DFT-r2SCAN gives gallium-site manganese in GaAs (gallium monoarsenide) (net spin moment: 4 μB for charge 0, 5 μB for charge -1) (remark: depends on the cell's size; such energies were too low in their lab check) a vertical emission energy for radiative electron capture at charge state 0 of 0.76 eV, a vertical photoionization energy for electron emission from charge state -1 of 0.85 eV, an E$_{em}$ for hole capture at q = -1 (vertical, if radiative) of 0.10 eV and an E$_{opt}$ (vertical), hole photoionization to the valence band from charge 0 of 0.19 eV. transition-state theory on r2SCAN+rVV10 gives the reaction MoCl5 → MoCl4* + Cl* at a full inhibitor layer of butanal (bound by butanal → C4H7O* + ½ H2; 5.6 per nm²) on clean TiN(100) (1.78 nm² periodic slab, gas held at 10 Pa) (remark: not checked against measurements; each molecule is taken to wait as the bound ion; from a constrained structure, not a true saddle; other bonds change too; the adsorbed precursor is ionized, so this holds only at about one per cell; the inhibitors move aside, over an unknown barrier; the product can fall back, so it assumes a further step that takes 1 s; the top may be a constrained point on the way into the layer; with estimated vibrations) a log10 of the net turnover frequency in s⁻¹ at 250 °C, neglecting competing reactions of -5.3, a log10 of the net turnover frequency in s⁻¹ at 400 °C, neglecting competing reactions of -7.0 and a log10 of the net turnover frequency in s⁻¹ at 550 °C, neglecting competing reactions of -8.5. r2SCAN on HSE06 geometries gives an indium vacancy in InGaZnO$_{4}$ (indium gallium zinc oxide) (P2/m) (Ga and Zn in ordered rows, defect charge -2, total spin 1/2, In site: mean In–O 2.19 Å (×6), approximate point group Cs) a total spin population on the Ga atoms of 0.00 electrons, a total spin population on the In atoms of -0.01 electrons, a total spin population on the O atoms of 0.99 electrons and a total spin population on the Zn atoms of 0.03 electrons. TASK predicts that W_Ga+H near the a-SiO$_{2}$/a-InGaZnO$_{4}$ interface (model 2) (within non-crystalline InGaZnO$_{4}$, 2.5 Å from interface no. 1) (remark: one site in one model; a metastable level in HSE06; the glass itself may hold the carrier; the passivant doesn't stay bonded at the defect; includes a wider rearrangement of the stack; an unsure charge correction; its depth differs with its charge; the same calculation in HSE06 missed its lab check) has a thermodynamic transition level ε(+3/+2) relative to the valence band maximum of amorphous InGaZnO$_{4}$ of 1.80 eV.